DFT results

Mo5Ag4O17 (P-1, No. 2); Boltzmann equation in r2SCAN; proportion of κL due to wave-like phonon tunnelling at 300 K (Boltzmann equation, r2SCAN) 51.79 %; r2SCAN average phonon linewidth-to-frequency ratio at 300 K 5.3 %
Tl2Te3O7 (P-1, No. 2); r2SCAN with the gap of HSE06, with independent particles; extinction coefficient k of the film at 193 nm 1.38; film n at 193 nm 2.19
SnRhCuS4 (Imma, No. 74); HSE06; calculated electronic band gap 1.6 eV
WMnYRbO6 (P21, No. 4); r2SCAN+U; shear modulus μ 36 GPa; Young's modulus (Y) 92 GPa
Y2Mo3Ge4 (Pnma); r2SCAN; ρ 7.87 g/cm^3; E_compound − E_competing phases -41 meV per atom; cohesive energy 5.09 eV per atom; electronic density of states at the Fermi level N(EF) 0.30 per eV per atom
Nb10C7 (130) surface (C2/m, No. 12); r2SCAN; workfunction 3.2 eV
MnPd4 (I4/m); r2SCAN, Reuss's bound at 300 K; r2SCAN-calculated K_Reuss at 300 K 155.4 GPa
RuMg5 (C2/m, No. 12); r2SCAN; E_f 0.0 eV per atom